With PET-OMAD-S (machine-learned potential), we obtain for 4H-germanium an incompressibility of 62 GPa. Experimentally, Ge (diamond, Fd-3m) has a bulk modulus of 77.2 GPa (298 K).

With MACE-MPA-0 (machine-learned potential), we obtain for tetragonal Ta2WCu [P4/mmm] an incompressibility of 217 GPa.

With PBEsol, we obtain for chalcopyrite copper aluminum selenide an incompressibility of 73 GPa. In experiments on CuAlSe2 (I-42d), the bulk modulus is 84 GPa (chalcopyrite).

With r2SCAN, we obtain for rhombohedral ZrMoSi2 [R-3m] (at the lattice parameters of ZrTaSi2) an incompressibility of 121 GPa.